[ωB97M-V//r2SCAN+rVV10] amorphous SiO2 bearing 1.4 free OH groups per nm², ligand transfer O* + Htfac → O-H* + tfac* (tfac = trifluoroacetylacetonate), which hands tfac to a top Si atom (originally bonded to 4 O), 1.45 nm² surface cell (remark: not checked against measurements; one patch of a glass that a learned potential made; the site is in a strained three-membered ring; the surface is metastable, as it has a lower form): E_ads of the reactant prior to reaction (more negative = stronger binding) = -0.65 eV, reaction energy (from the separated reactants to the product, in the surface's lowest form found) = -1.53 eV
[HSE06 on r2SCAN geometries] low-density a-InGaZnO4 model with ρ = 5.24 g·cm⁻³, O atom (bonded to 2 In, 1 Ga and 1 Zn; 2.41 Å from the defect) at an O vacancy (charge +2; the missing O was bonded to 2 In and 2 Zn; nearest metals In at 2.0 Å, Zn at 2.2 Å, Zn at 2.3 Å, Ga at 3.4 Å and Ga at 3.8 Å) (remark: such values missed their lab check; a learned potential made the glass; includes a lasting rearrangement of the glass): C_Q(¹⁷O) = 3.59 MHz